DFT results

L12 Fe3Ga (space group Pm-3m) (-1% uniaxial strain along [110]) was studied in hybrid DFT (HSE06), where its magnetic moment equals 1.99 μ_B/atom.

BaGdO6I (space group P312, #149) was studied in r2SCAN+SOC, where its magnetic moment equals 0.78 μ_B/atom.